a Ge dangling bond (backed by two Ge and one O) with added F near the interface of GeO2 on Ge(001), 0.8 Å into the Ge from interface 1 by r2SCAN (remark: one site in one model; the site was built around H, so may be tight; a lower structure may be missing; not checked against measurements) => binding energy (positive if bound) relative to interstitial F 7.5 Å into the Ge (Fermi level at the VBM of Ge) 1.98 eV, binding energy (positive if bound) relative to interstitial F 7.5 Å into the Ge (Fermi level at mid-gap of Ge) 1.77 eV, binding energy (positive if bound) relative to interstitial F 7.5 Å into the Ge (Fermi level at the CBM of Ge) 1.50 eV